crystal, method, electron barrier from the first layer into the second [eV], hole barrier from the first layer into the second [eV], calculated first layer's gap [eV], calculated second layer's gap [eV]
Zn0.1875Cd0.8125Se/CdS0.875Se0.125 on InP(001), HSE06 + SOC, 1.25e-05, 0.511, 1.46, 1.97
interface of InP with In0.75Ga0.25As0.4375P0.5625 (substrate: InP(001)), HSE06 + SOC, -0.155, -0.230, 1.38, 0.999